When P in place of one Ni atom in the top plane of the ferromagnetic Ni(111) surface is calculated with rev-vdW-DF2, the P z-coordinate relative to the top atoms of the clean slab (positive towards vacuum) is -0.11 Å, the P displacement from the ideal lattice site is 0.11 Å, the nearest-neighbor P–Ni distance is 2.36 Å, the Bader charge of the phosphorus atom is -0.30 e, the change in the slab's magnetic moment is -2.3 μB and the largest atomic displacement in the host lattice is 0.02 Å.
We ran rev-vdW-DF2 on substitutional P (Si site, 4.2 Å deep) in Si-terminated RhSi(011) (MnP prototype) (axes b < a < c) and found that its P z-coordinate relative to the top atoms of the clean slab (positive towards vacuum) is -4.23 Å, its P displacement from the ideal lattice site is 0.06 Å, its nearest-neighbor P–Rh distance is 2.37 Å, its nearest-neighbor P–Si distance is 2.70 Å, its Bader charge of the phosphorus atom is -0.02 e and its largest atomic displacement in the host lattice is 0.08 Å.
We ran rev-vdW-DF2 on P-doped W(110) (one substitutional dopant, site 4.4 Å below the surface) and found that its P z-coordinate relative to the top atoms of the clean slab (positive towards vacuum) is -4.63 Å, its P displacement from the ideal lattice site is 0.21 Å, its nearest-neighbor P–W distance is 2.58 Å, its Bader charge of the phosphorus atom is -0.77 e and its largest atomic displacement in the host lattice is 0.06 Å.
We ran rev-vdW-DF2 on P in place of one Si atom in the top plane of the Co/Si-terminated CoSi2(110) surface and found that its P z-coordinate relative to the top atoms of the clean slab (positive towards vacuum) is 0.03 Å, its P displacement from the ideal lattice site is 0.13 Å, its nearest-neighbor P–Co distance is 2.30 Å, its nearest-neighbor P–Si distance is 2.47 Å, its Bader charge of the phosphorus atom is -0.42 e and its largest atomic displacement in the host lattice is 0.09 Å.